Computed values

aqueous-phase oxidation of GeH2(SiH3)-SiH3 (a cluster representing SiGe) at the Ge-Si bond by the HO2⁻ ion, 6 further explicit waters, etchant at 1 mol/L, multistep oxidation
functional: ωB97M-V/SMD//B3LYP-D4
remark: this method missed its lab check; ωB97M-V's barriers for Ge and SiGe are far above those from measured etch rates
overall free-energy barrier ΔG‡ (25 °C, largest climb from the reactants or any earlier minimum): 52.3 kJ/mol
log10 k (Eyring, per bond, k in s⁻¹, 25 °C, 1 M etchant): 3.6
dilute-limit log k at 25 °C (k = second-order Eyring rate constant per bond in M⁻¹ s⁻¹): 3.6

formation of SiH3Cl and SiHCl(SiH3)2 from Cl2 and SiH(SiH3)3 in aqueous solution, undissociated molecules at 1 mol/L in pure water, no explicit solvent
functional: PBE0-D3(BJ)/SMD//B3LYP-D4
remark: checked against only a few measurements
reaction free energy at 25 °C: -331.0 kJ/mol

clean Cu(111) surface after uptake of 4.6 I atoms/nm², reaction I(g) → I(surface), 0.66 nm² cell
functional: rev-vdW-DF2//r²SCAN+rVV10
remark: r2SCAN+rVV10 missed its lab check
mean ΔE_rxn from zero up to this coverage: -2.84 eV

methylated amorphous SiO2 with 2.8 × 10¹⁴ Si-CH3/cm² and 1.4 × 10¹⁴ OH/cm² (SiOCH model), reaction [C4H12NSi]* + Ru(C6H6)(chd) → [C4H12NSi]Ru(C6H6)* + chd (Ru(C6H6)(chd) = (benzene)(1,3-cyclohexadiene)ruthenium) at a full inhibitor layer of bis(dimethylamino)dimethylsilane (bound by SiMe2(NMe2)2 + H* → SiC4H12N* + C2H7N; 0.7 per nm²), 1.45 nm² cell, gas at 10 Pa
functional: transition-state theory on ωB97M-V//r²SCAN+rVV10
remark: not checked against measurements; from a constrained structure, not a true saddle; one patch of a glass that a learned potential made; the products lie above the transition state; the slab may have a lower form; with estimated vibrations
log10 of the net turnover frequency in s⁻¹ at 150 °C, neglecting competing reactions: -22.7
log10 of the net turnover frequency in s⁻¹ at 250 °C, neglecting competing reactions: -18.8
log10 of the net turnover frequency in s⁻¹ at 350 °C, neglecting competing reactions: -16.2

substitutional Cu atom in the top layer of Al(111)
functional: RPBE on rescaled rev-vdW-DF2 geometries
remark: the same calculation in rev-vdW-DF2 missed its lab check on pure metals
energy to replace one aluminum atom with copper using the elemental solids as reservoirs: -0.08 eV
E_segr from a like site at 4.7 Å depth to this site (negative if exothermic): 0.02 eV

dissociation step *CH3OH → *CH3 + *OH on the (110) facet of RhAl terminated by both Al and Rh
functional: rev-vdW-DF2
dTS(C-O), breaking bond: 2.04 angstrom
ν_imag of the transition state (magnitude, slab frozen): 523 cm⁻¹
net charge on the adsorbate at the saddle point (Bader partitioning): -0.47 e
ΔZPE‡ (forward): -0.16 eV

hydroxylated monoclinic HfO2(-111), with 2.3 terminal OH, 2.3 bridging OH and 2.3 H2O per nm², etch step *Hf + *OH + HF(g) + H2O(g) → *Hf-F + H2O(g) + H2O(g) (HF turning OH into H2O, with H2O as the proton's relay), 1.31 nm² cell
functional: ωB97M-V//r²SCAN+rVV10
remark: not checked against measurements
co-adsorption energy of both molecules before reaction (negative if bound): -1.68 eV
ΔE (separated reactants → separated products): -0.31 eV
ΔE_rxn (separated reactants → separated products, most favourable site found): -0.48 eV
energy change from the separated reactants to the products as adsorbed, desorption not included: -2.16 eV

nitrogen in-diffusion at Pt(111), 2.1 N atoms/nm², from its most stable site on the surface to that up to 2.15 Å deep
functional: r²SCAN+rVV10 + harmonic transition-state theory on rescaled rev-vdW-DF2 geometries and vibrations
log10 of the rate coefficient in 1/s at 200 °C: 3.5
log10 of the rate coefficient in 1/s at 300 °C: 5.2
log10 of the rate coefficient in 1/s at 400 °C: 6.3

layer of adsorbed NH2 on Si/Ti-terminated C54-phase TiSi2(131) (lattice parameters a < b < c), 1.11 nm² cell
functional: r²SCAN+rVV10//rev-vdW-DF2
remark: not checked against measurements; the surface itself rearranges; at best metastable in rev-vdW-DF2
E_f per adsorbate at 14.5 nm⁻² (average, referenced to NH3(g) and H2(g)): -0.27 eV

gaseous YBr⁺, doublet, cation of: yttrium monobromide
functional: ωB97X-D3(BJ)
net atomic charge of yttrium in the Hirshfeld scheme: 1.09 e
net atomic charge of bromine in the Hirshfeld scheme: -0.09 e
Y Hirshfeld spin population: 0.98
Br Hirshfeld spin population: 0.02

CHC(O)CHC(C)O* dissociation to CC(O)CHC(C)O* + H* at the (211) surface of rhodium
functional: harmonic transition-state theory on r²SCAN+rVV10//rev-vdW-DF2
remark: the same calculation in rev-vdW-DF2 missed its lab check on barriers; the slab's lower magnetic state isn't used
log10 k_fwd (s⁻¹) at 200 °C: 9.1
log10 k_fwd (s⁻¹) at 300 °C: 9.9
log10 k_fwd (s⁻¹) at 400 °C: 10.4
common logarithm of the rate constant of the back reaction in s⁻¹ per site, at 300 °C and unit coverages: 3.3

gas-phase dissociative ionization e⁻ + PhCN → Ph + CN⁺ + 2 e⁻, parent molecule: benzonitrile
functional: PBE0-D3(BJ)//ωB97X-D3(BJ)
0 K thermochemical threshold energy: 19.79 eV

bare TiN(100) surface, reaction [C4H9S]* + HfCl4 → Cl* + [C4H9S]HfCl3 at a full inhibitor layer of butanethiol (bound by BuSH → C4H9S* + ½ H2; 5.6 per nm²), 1.78 nm² cell, gas at 10 Pa
functional: transition-state theory on rev-vdW-DF2//r²SCAN+rVV10
remark: not checked against measurements; from a constrained structure, not a true saddle; in the adsorbed product the ligand only bridges to the surface; other bonds change too; the reference layer relaxed to a lower form; the top may be a constrained point on the way into the layer; with estimated vibrations
log10 of the net turnover frequency in s⁻¹ at 150 °C, neglecting competing reactions: -32.5
log10 of the net turnover frequency in s⁻¹ at 250 °C, neglecting competing reactions: -26.4
log10 of the net turnover frequency in s⁻¹ at 350 °C, neglecting competing reactions: -22.3

a free-standing (010) film of 2 cation layers cut from monoclinic (P21/c) ZrO2, bare
functional: r²SCAN+rVV10
remark: not checked against measurements; it may have no barrier to the lower form; only metastable
surface energy γ (mean of both faces): 2.31 J/m²
energy above the bulk monoclinic (P21/c) polymorph: 1935.6 meV per cation
relative energy (vs. this slab's lowest-energy structure found): 1036 meV per cation
abs(E_vac(top face) − E_vac(bottom face)): 0.04 eV

eta2-AlCu
functional: optB88-vdW//rev-vdW-DF2
harmonic formation enthalpy at 298 K: -0.225 eV atom⁻¹

a-Si3N4 surface at coverages of 4.3 nm⁻² for NH2 and 4.3 nm⁻² for NH, etch step (*N)3SiF + H2O(g) → (*N)2SiF(OH) + *NH (H2O breaking the Si-N back bond), at the Si that starts bonded to F at 1.61, N at 1.74, N at 1.74 and N at 1.75 Å, whose 1.74 Å bond breaks, 1.16 nm² cell
functional: RPBE//r²SCAN+rVV10
remark: r2SCAN+rVV10 missed its lab check on barriers; a lower path may exist; its edge-sharing tetrahedra may be unusually reactive; one patch of a glass that a learned potential made; one site of one small amorphous model; the surface is metastable, as it has a lower form
activation energy from the adsorbed state: 2.30 eV
barrier height relative to the separated reactants: 2.12 eV
reverse barrier height: 2.17 eV

wurtzite Al0.67Sc0.33N with Gd on 2.08% of the cation sites, stress-free, one quasi-random Al31Sc16GdN48 cell
functional: r²SCAN+rVV10
static relative permittivity εr normal to c at constant strain: 9.62
ε33^S (static): 13.14

amorphous multicomponent oxide with In, Ga and Zn cations in a mole ratio of 10:1:1, O atom (neighbours Ga at 1.90 Å (which has 4 O), In at 2.09 Å (5 O), In at 2.29 Å (6 O), In at 2.29 Å (4 O); 2.69 Å from the defect) at an O vacancy (charge 0; the missing O was bonded to 3 In; nearest metals In at 2.0 Å, In at 2.1 Å, In at 2.3 Å, In at 2.9 Å and Zn at 3.2 Å)
functional: HSE06 on r²SCAN geometries
remark: such values missed their lab check; a learned potential made the glass; it may ionize in a larger cell
¹⁷O C_Q: 3.50 MHz
asymmetry parameter η of the electric field gradient tensor: 0.46

C-doped polar orthorhombic ZrO2 (Pca2₁) with C on 3.12% of cation sites, stress-free, one quasi-random Zr31CO64 cell
functional: r²SCAN+rVV10
mass density: 5.908 g/cm3
effective frequency of the polar phonons: 311 cm⁻¹

reaction Ir(cyclo[CH2CHCHCHCHCH])(EtCp)* → Ir(EtCp)* + cyclo[CH2CHCHCHCHCH]* on Ir(211)
functional: RPBE//rev-vdW-DF2
remark: close to its periodic image, so may depend on the cell's size; an earlier saddle may be higher
activation energy (Ea) relative to the adsorbed reactant state: 0.08 eV

Pca2_1 HfO2:Si with 6.25% Si on the cation sublattice and 1.56% uncompensated O vacancies on the O sublattice, stress-free, one quasi-random Hf30Si2O63 cell, single domain, axis 1 the long one and 3 along the polarization as counted from fluorite
functional: r2SCAN meta-GGA
remark: not checked against measurements
e33: -1.75 C/m²
e31: -2.21 C/m²
e32: -1.28 C/m²
e15: -0.52 C/m²
e24: 0.76 C/m²

atomic N on the Mo(110) surface, 1.8 N atoms/nm², most stable site
functional: rev-vdW-DF2
lowest of the three N normal-mode frequencies in a rigid host: 281 cm⁻¹
median of the three nitrogen vibration frequencies in the rigid-lattice approximation: 448 cm⁻¹
frequency ν of the stiffest of the three localized N modes with the host held fixed: 557 cm⁻¹

rock salt AlN with Si on 18.8% of the cation sites and compensating vacancies on 6.25% of the cation sites, stress-free, one quasi-random Al36Si9N48 cell
functional: r²SCAN+rVV10
remark: this method missed its lab check
energy above the wurtzite phase: 343.0 meV per formula unit

hydroxylated α-Al2O3(0001) surface with 15.3 bridging OH groups per nm², surface O atom (bonded to H and 2 Al, and to Hf of the adsorbate; donating 2 H bonds to O; 0.2 Å above the adsorbate-free surface's top heavy atom) beside intact adsorbed Hf(OEt)4, coverage 0.73 per nm²
functional: r²SCAN ΔSCF on r²SCAN+rVV10 geometries
remark: its lab check passed, but had no case like this
O 1s core-level binding energy (CLBE, from the surface's pre-adsorption vacuum level, aligned to one measured peak): 536.08 eV
oxygen 1s core-electron binding energy shift (ΔCEBE) from the same level in the substrate: 1.84 eV
ΔBE_initial(O 1s) vs. substrate peak: 1.55 eV
final-state contribution to the O 1s core-level shift relative to the substrate peak: 0.29 eV

elementary step CH3C(CH)CHC(CH3)CH2O* + O* → CH3C(C)CHC(CH3)CH2O* + OH* on Ru(0001)
functional: rev-vdW-DF2
remark: not checked against measurements
reaction energy at infinite separation of the adsorbed species: 0.34 eV

Ga2Br6 sublimation, molecular crystal, space group P21/c, 2 formula units per primitive cell
functional: rev-vdW-DF2
remark: this method missed its lab check on differences between like compounds
vibrational zero-point energy of the vapour relative to the solid: -1.7 kJ/mol

AlCl3 adsorbed on fluorinated anatase TiO2(001), with 4.7 terminal F per nm², coverage 0.78 per nm², intact
functional: r²SCAN+rVV10
remark: the real surface's reconstruction is left out
shortest Cl(adsorbate)-Ti(surface) bond length: 2.42 angstrom
shortest Al(adsorbate)-F(surface) bond length: 1.79 angstrom
largest change in d(Al–Cl) from the free to the adsorbed molecule: 0.323 angstrom

rutile-phase TiO2 containing 2 La in place of Ti and 1 vacant O site per 8 formula units, lowest arrangement found, (101) film clamped to the lattice of SnO2, space group P1, the ideal rutile cell's axes
functional: DFT-LDA
remark: not checked against measurements; the rutile cell is probably only metastable; the rutile cell is partly reconstructed; for one orientation of the dopants
unit-cell dimension a: 4.978 angstrom
cell length b: 4.737 angstrom
c-axis length: 3.146 angstrom
V_cell/Z: 36.09 Å^3
largest departure of a unit-cell angle from 90°: 11.3 deg

beta-gallium sesquioxide (C2/m, no. 12), C_O, on the O site with 3 Ga neighbours at a mean 1.87 Å, net spin 0 μB at charge +2 and 1 μB at charge +1, in a metastable form at charge +2
functional: HSE06 hybrid DFT
remark: one charge is never the lowest (negative U); a lower electronic state was found; from an extrapolated curve; such barriers missed their lab check, and real ones can be far lower
classical thermal barrier for electron capture from the 1D configuration-coordinate model, starting charge state +2: 0.22 eV

second intermediate in the aqueous cleavage of the Al-O bond of Al(OH)2(H2O)-OSi(OH)3 (a cluster model of a silicate of Al) by H3PO4, 3 further explicit waters, etchant at 1 mol/L, a path on which the metal first binds the new group; at this point: with the bond whole and a new group other than water on the metal
functional: ωB97M-V/SMD//B3LYP-D4
bond order (Wiberg) of the Al–O linkage to the departing fragment: 0.56
partial charge on the central Al from IAO population analysis: 1.49 e
IAO atomic charge on the departing O atom: -1.07 e

gas-phase reaction Ti(N(CH3)2)4 → Ti(CH3NCH2)(N(CH3)2)2 + HN(CH3)2
functional: transition-state theory on PBE0-D3(BJ) with Lindemann falloff
remark: the same calculation in ωB97M-V missed its lab check on main-group rates; the saddle lies below the separated products
lg(k/s⁻¹) at 300 °C in 100 Pa of N2: 0.4

dititanium nitride (P4_2/mnm, no. 136), Cu_Ti
functional: r2SCAN meta-GGA
Cu magnetic moment: 0.0 Bohr magnetons
defect relaxation volume: -1.6 Å^3
nearest Cu–N separation: 2.03 angstrom